Computed values

polar orthorhombic (Pca21) ZrO2, (101) film at +3% biaxial strain, uniform polarization reversal with oxygen crossing the cation planes, through Pbcm by r²SCAN (remark: the same calculation in r2SCAN+rVV10 missed its lab check; real films switch at far lower fields) => E_c (intrinsic, max. path slope, forward) 17.1 MV/cm, intrinsic E_c from the steepest slope of the path (backward) 17.1 MV/cm
amorphous Ga-Zn oxide (Ga:Zn = 1:1), Ga atom (bonded to 4 O at 1.79 to 1.93 Å), defect-free, quenched sample 3 by r2SCAN with semicore states (remark: such values missed their lab check; a learned potential made the glass) => gallium-71 quadrupolar coupling C_Q 27.2 MHz
the sublimation Al2(CH2SiMe3)4(dmae)2(s) → Al2(CH2SiMe3)4(dmae)2(g) (CH2SiMe3 has SMILES C[Si](C)(C)[CH2-]), molecular crystal, space group C2/c, 2 formula units per primitive cell, hypothetical packing copied from the In analogue by r2SCAN+rVV10//rev-vdW-DF2 (remark: the same calculation in rev-vdW-DF2 missed its lab check on differences between like compounds) => E_sub (no ZPE or thermal corrections) 181.4 kJ mol⁻¹, subl. enthalpy (298 K, ΔE_static − 2RT approximation) 176.4 kJ mol⁻¹
the gas-phase protolysis Rh(OH)2Cl + H2O → Rh(OH)3 + HCl by PW6B95-D3(BJ)//ωB97X-D3(BJ) (remark: the same calculation in ωB97M-V missed its lab check on activation energies; the saddle lies below the separated products) => 298 K activation enthalpy for the singlet channel measured from the separated-reactant asymptote 54.1 kJ mol⁻¹